According to r2SCAN+rVV10, the band of the Si-Si stretch of SiH3 bonded to Si (mixed with the motion of the slab's own bonds; one mode per cell) at the reacting site after the step Si2H6(g) → Si2H5* + H* (at the two atoms of one dimer (bare Si and bare Si)) on clean Si₀.₅Ge₀.₅(001)-2×1 (lateral cell size 2.5 nm²) (remark: not checked against measurements; the product may have lower forms) has an infrared intensity per cell for polarization perpendicular to the surface of 0.0 km/mol.
According to LDA, rock salt GaN with Mg on 4.17% of the cation sites and Ta on 2.08% of the cation sites (stress-free, one quasi-random Ga45Mg2TaN48 cell) (remark: the same calculation in r2SCAN+rVV10 missed its lab check) has a total energy difference with respect to the wurtzite phase of 775.9 meV per formula unit.
According to BEEF-vdW on rescaled rev-vdW-DF2 geometries, Ti in place of one Mo atom in the top plane of the Mo(111) surface (remark: the same calculation in rev-vdW-DF2 missed its lab check on pure metals) has an energy to replace one molybdenum atom with titanium using the elemental solids as reservoirs of -0.76 eV and an energy change on moving the impurity to this site from an equivalent site 5.2 Å below the surface of -0.20 eV.
At the r2SCAN+rVV10 level, the reaction H2O(g) → OH* + H* (dissociative adsorption; OH goes to the Ga atom and H to the P atom) at two bonded surface atoms (bare Ga and bare P) on clean GaP(110) slab (periodic cell with a 1.25 nm² cross section) shows a saddle-point distance R(O···Ga) of the bond formed in the reaction of 1.93 angstrom, a saddle-point distance R(H···P) of the bond formed in the reaction of 1.58 angstrom, a saddle-point distance R(O···H) of the bond broken in the reaction of 1.49 angstrom and a lower bound for the imaginary frequency ν‡ at the saddle point of 1063 cm-1.